Simulation summary

r2SCAN run on zinc-blende GeSi (F-43m), W on Ge's site, ordered model, neutral, 2 unpaired electrons finished: off-centre shift of tungsten relative to the lattice site = 0.00 Å
r2SCAN run on diamond cubic Si (Fd-3m), W on Si's site, neutral, 2 unpaired electrons finished: off-centre shift of tungsten relative to the lattice site = 0.00 Å
r2SCAN run on rutile SnO₂ (P4₂/mnm, tetragonal), W_Sn defect, charge +2 finished: off-centre shift of tungsten relative to the lattice site = 0.00 Å
r2SCAN run on α-Al2O3 (R-3c), W on Al's site, charge +3 finished: off-centre shift of tungsten relative to the lattice site = 0.03 Å
r2SCAN run on rhombohedral Ga1 In1 O4 Zn1 (R3m, rhombohedral), W_Zn defect, ordered model, charge +4 finished: off-centre shift of tungsten relative to the lattice site = 0.05 Å
r2SCAN run on c-BP, W_B defect, charge +1, 2 unpaired electrons finished: off-centre shift of tungsten relative to the lattice site = 0.00 Å